First-principles data

Crystal & Symmetry & System & Theory & Remark & Equilibrium E$_{a}$ for interstitial diffusion from the ground-state site, Co-rich [eV] & Equilibrium E$_{a}$ for interstitial diffusion from the ground-state site, Si-rich [eV] \\
\hline
CoSi$_{2}$ (cobalt silicide) & Fm$\bar{3}$m & Cu in solid solution, chemical-potential range limited by precipitation of the pure elements or by vacancies forming spontaneously, without other compounds as competing phases & PBEsol on r2SCAN geometries & not checked against measurements; a lower, disordered structure isn't counted; this route is in doubt & 2.95 & 3.86 \\